ωB97M-V/SMD//B3LYP-D4 gives the third transition state for cleavage of the Si–Sn bond in the SiGeSn cluster model SiH2(OH)-SnH3 by HF2⁻ in aqueous solution (3 further explicit waters, etchant at 1 mol/L, associative path; at this point: Si-F forms and H transfer) a net atomic charge of the silicon centre from intrinsic atomic orbitals of 1.42 e, a q_IAO(leaving Sn) of -0.08 e and a Wiberg bond order of the Si–F bond being formed of 0.20.
ωB97M-V/SMD//B3LYP-D4 predicts that the third transition state in the aqueous cleavage of the Si-Si bond of SiHF-Si on an edge of a ten-atom cage cut from silicon and capped with H, as on a (100) face (a cluster model of silicon) by water (helped by H3PO4) (3 further explicit waters, etchant at 1 mol/L, associative path; at this point: 3 H transfers) has a net atomic charge of the silicon centre from intrinsic atomic orbitals of 1.29 e and a q_IAO(leaving Si) of -0.25 e.